DFT results

When GaAlPBi [Pmm2, no. 25] is calculated with LDA, the formation energy is -0.11 eV atom⁻¹. When LiAgB2C2 [P-3m1, no. 164] is calculated with r²SCAN (remark: doubtful: it includes the strain energy of another functional's geometry), the formation energy is -0.06 eV atom⁻¹. We ran PBE on Al2CO [P-6m2, no. 187] and found that its formation energy is -1.20 eV atom⁻¹. We ran PET-MAD-S 1.6 (machine-learned potential) on Nb7Mo [Pm-3] and found that its formation energy is 0.03 eV atom⁻¹.